Compound, Symmetry, Case, Method, Remark, Result
wurtzite AlN, P6₃mc, "Cl interstitial, charge +1", DFT-r2SCAN, -, smallest eigenvalue of the on-site force-constant matrix of Cl 4.6 eV/Å²; on-site force constant of Cl along the intermediate principal axis 19.2 eV/Å²; on-site IFC of Cl (stiffest axis) 38.6 eV/Å²
3C-SiC, F4̄3m, "substitutional Cl impurity at the C site, charge +1", DFT-HSE06, "from a small supercell, whose images affect the defect strongly", direction-independent on-site spring constant k of chlorine 9.7 eV/Å²
C, Fd-3m, "Cl on C's site, charge +2, 1 unpaired electron", DFT-r2SCAN, -, smallest eigenvalue of the on-site force-constant matrix of Cl 26.9 eV/Å²; on-site force constant of Cl along the intermediate principal axis 30.6 eV/Å²; on-site IFC of Cl (stiffest axis) 30.6 eV/Å²
zinc-blende GaAs, F-43m, "Cl on As's site, charge +2", DFT-PBEsol, -, direction-independent on-site spring constant k of chlorine 1.7 eV/Å²